Computed values

| Compound | Space group | Method | Result |
|---|---|---|---|
| CuBeGaSe3 | Cm | HSE06 | net magnetic moment μ 0.0 μB/atom |
| Nb6InAs | #210 | r²SCAN+rVV10 | volume 18 Å³ per atom |